crystal  space group  system  functional  remark  result
NaMn3O6(010) surface  C2/m  12.6 Å film  SOGGA  doubtful: it includes the strain energy of another functional's geometry  specific surface energy 1.3 J/m2
CrRu5Al4(110) surface  P4/mmm  4.2 Å film  r2SCAN  doubtful  work function φ 4.6 eV
Mg4Pd5Bi  P4/mmm  -  MACE-MPA-0 (machine-learned potential)  -  lowest ω_opt(Γ) (< 0 if imaginary) 36.47 cm-1
BiSb3Te6  P2_1/m  -  PET-MAD-S 1.6 (machine-learned potential)  without LO-TO splitting  highest-frequency Γ mode without LO–TO splitting 173 cm-1
In3Ga2Sb5  Cm  -  HSE06  -  calculated widest DOS gap near the Fermi level EF 0.359 eV; calculated energy gap between occupied and unoccupied states 0.359 eV
Mo2FeB2 (molybdenum iron boride)  P4/mbm  Ga on the B site, 1 in 12  BEEF-vdW  doubtful: it includes the strain energy of another functional's geometry  substitutional energy 2.8 eV
Na2MgCoF6  R3  -  MACE-MPA-0 (machine-learned potential)  -  Voigt–Reuss–Hill shear modulus 32.10 GPa; E_Hill 82.84 GPa; elastic tensor component C11 117.2 GPa; elastic tensor component C12 49.45 GPa; elastic tensor component C13 46.03 GPa; elastic tensor component C33 84.06 GPa
Ba5As3  P6_3/mcm  -  PBEsol  -  cell volume per atom 36 Å^3/atom
ScAgTiSe4  Imma  -  PET-OMAD-S (machine-learned potential)  -  Debye temperature from elastic wave velocities 229.6 K
V10Si6C  P-31m  W on the vanadium site (site 3 of 3), 1 in 20  optB88-vdW  doubtful: it includes the strain energy of another functional's geometry  substitutional energy 0.6 eV
SrIrNi  Imma  Co on the Ir site, 1 in 12  r2SCAN  -  unit-cell parameter a 5.269 angstrom; lattice constant b 5.382 angstrom; c-axis lattice parameter 7.535 angstrom; avg. dopant–NN distance (6 neighbors) 2.656 angstrom; relative change in mean atomic volume 0.018 %
NaBa2Ta3O9  P-3m1  -  HSE06  -  average DOS within approximately ±0.4 eV of the Fermi level 0.171 states/eV per atom